layered α-LiAlO2 by DFT-HSE06 => calculated smallest valence-to-conduction band separation at the same k-point 8.57 eV, mass per unit volume 3.43 g cm⁻³, signed distance to the hull of all other phases (positive above) -82 meV per atom; vs lab value: density = 3.41 g/cm³ (α)
AgBiSeS (space group Cmc21) by DFT-HSE06 => calculated smallest valence-to-conduction band separation at the same k-point 1.96 eV
Cs2LiAlBr6 (space group Fm-3m) by DFT-r2SCAN => calculated smallest valence-to-conduction band separation at the same k-point 3.08 eV
La3GaO6 (space group Cmc21) by DFT-HSE06 => calculated smallest valence-to-conduction band separation at the same k-point 5.65 eV, mass per unit volume 6.15 g cm⁻³, signed distance to the hull of all other phases (positive above) 2 meV per atom
Li3UO4 (lithium uranium oxide) (space group #139) by r2SCAN+U => calculated smallest valence-to-conduction band separation at the same k-point 2.32 eV
KS2Cl7 (space group P-1) by DFT-r2SCAN => calculated smallest valence-to-conduction band separation at the same k-point 2.18 eV
orthorhombic ZnSiN2 by DFT-HSE06 => calculated smallest valence-to-conduction band separation at the same k-point 5.17 eV
Br2 O2 U1 (space group #139) by DFT-HSE06 => calculated smallest valence-to-conduction band separation at the same k-point 2.54 eV
TlIrI6 (thallium iridium iodide) (space group #166) by DFT-HSE06 => calculated smallest valence-to-conduction band separation at the same k-point 0.99 eV
Li1 O3 P1 (space group #9) by DFT-HSE06 => calculated smallest valence-to-conduction band separation at the same k-point 7.69 eV
CuScCl4 (copper scandium chloride) (space group #88) by DFT-HSE06 => calculated smallest valence-to-conduction band separation at the same k-point 2.78 eV
Al1 H1 O2 (space group #186) by DFT-HSE06 => calculated smallest valence-to-conduction band separation at the same k-point 8.06 eV
KAgO2 (potassium silver oxide) (space group #63) by DFT-HSE06 => calculated smallest valence-to-conduction band separation at the same k-point 3.08 eV
Cl2 Mo3 Na4 O10 (space group #42) by DFT-r2SCAN => calculated smallest valence-to-conduction band separation at the same k-point 0.20 eV
BaSrO2 (barium strontium oxide) (space group #141) by DFT-HSE06 => calculated smallest valence-to-conduction band separation at the same k-point 3.79 eV, mass per unit volume 5.57 g cm⁻³, signed distance to the hull of all other phases (positive above) 27 meV per atom
Cs2HgNiCl6 (cesium mercury nickel chloride) (space group #139) by DFT-HSE06 => calculated smallest valence-to-conduction band separation at the same k-point 2.66 eV
O4 S2 Zn2 (space group #9) by DFT-r2SCAN => calculated smallest valence-to-conduction band separation at the same k-point 4.12 eV
RbTaOCl4 (space group P4) by DFT-HSE06 => calculated smallest valence-to-conduction band separation at the same k-point 4.45 eV, bandgap calculated with spin–orbit coupling (SOC) 4.19 eV
RbLiWO4 (rubidium lithium tungsten oxide) (space group #173) by DFT-r2SCAN => calculated smallest valence-to-conduction band separation at the same k-point 5.35 eV
vacancy-ordered double perovskite Rb2ZrCl6 (space group Fm-3m) by r2SCAN+rVV10 => calculated smallest valence-to-conduction band separation at the same k-point 3.94 eV
ThZr(CN2)N2 (space group P3m1) by DFT-HSE06 => calculated smallest valence-to-conduction band separation at the same k-point 2.98 eV
B1 K1 O2 (space group #62) by DFT-HSE06 => calculated smallest valence-to-conduction band separation at the same k-point 6.00 eV
As2 I2 Sb2 Se5 (space group #3) by DFT-HSE06 => calculated smallest valence-to-conduction band separation at the same k-point 1.54 eV
WTeBr4 (space group I4) by DFT-HSE06 => calculated smallest valence-to-conduction band separation at the same k-point 1.87 eV
BeAsP (space group P21) by DFT-HSE06 => calculated smallest valence-to-conduction band separation at the same k-point 2.36 eV, mass per unit volume 3.40 g cm⁻³, signed distance to the hull of all other phases (positive above) 76 meV per atom
Dy1 H1 S1 (space group #187) by DFT-HSE06 (remark: 4f levels left out) => calculated smallest valence-to-conduction band separation at the same k-point 3.08 eV
Ge2 Mg1 S2 Sb2 (space group #164) by r2SCAN+rVV10 => calculated smallest valence-to-conduction band separation at the same k-point 1.41 eV
Hf2GeN2I4 (space group Amm2) by DFT-HSE06 => calculated smallest valence-to-conduction band separation at the same k-point 2.59 eV
I3 Na1 O8 (space group #113) by DFT-r2SCAN => calculated smallest valence-to-conduction band separation at the same k-point 3.67 eV
B1 C4 N4 Tl1 (space group #88) by DFT-HSE06 => calculated smallest valence-to-conduction band separation at the same k-point 6.26 eV
Tl2SnTe5 (thallium tin telluride) (space group #140) by DFT-HSE06 => calculated smallest valence-to-conduction band separation at the same k-point 0.32 eV
In1 Rb1 S6 Si2 (space group #140) by DFT-r2SCAN => calculated smallest valence-to-conduction band separation at the same k-point 3.45 eV